First-principles data

## bismuth telluride (Bi₂Te₃) in R3̄m
PBE+D3(BJ) results
a: 4.387 angstrom
c-axis length: 30.28 angstrom
crystal density: 7.905 g/cm³
mean distance to the closest neighbouring atom: 3.103 angstrom
mean spacing of neighbouring layers: 10.09 angstrom
measured: a = 4.38, c = 30.5 Å (rhombohedral), density 7.862 g/cm³ (tellurobismuthite, Bi2Te2S type, 298 K, X-ray diffraction)

## cobalt chromite (CoCr₂O₄) in I4₁/amd, substitutional In impurity at the Co site (In_{Co}), site fraction 1/4
r2SCAN results
a: 5.950 angstrom
c-axis length: 8.401 angstrom
average of the 4 shortest interatomic distances from the doping site: 2.061 angstrom
volumetric strain based on volume per atom: 3.144 %